Compound & Space group & Case & Method & Remark & γ$_{surf}$ [J/m²] \\
\hline
C1 Cr1 Mo1 N1 & P3m1 & (11$\bar{2}$0) surface plane, 8.4 Å thin film & PBE & doubtful & 2.3 \\
rutile-type calcium dibromide & - & (001) surface plane, 6.6 Å thin film & PBE & - & 0.3 \\